First-principles data

Crystal, Symmetry, Method, Result
Sn3Bi2Te3, Pm-3m, HSE06 with spin-orbit coupling, HSE06+SOC band gap 0.00 eV
In2Ge2Te, I41/amd, HSE06 with spin-orbit coupling, "HSE06+SOC band gap 0.00 eV; E_inv (HSE06, negative for inverted bands) -1.08 eV"
PbGa6ZnAs8, F-43m, HSE06 with spin-orbit coupling, "HSE06+SOC band gap 0.00 eV; E_inv (HSE06, negative for inverted bands) -0.18 eV"
SnSbTe, P-3m1, HSE06 with spin-orbit coupling, "HSE06+SOC band gap 0.03 eV; E_inv (HSE06, negative for inverted bands) -0.79 eV"